DFT results

[r2SCAN+rVV10] ZrTi3S6O2 [Amm2] (remark: doubtful: it includes the strain energy of another functional's geometry): formation energy referenced to the Cmmm phases of ZrTi3O8 and ZrTi3S8 = 93.94 meV per atom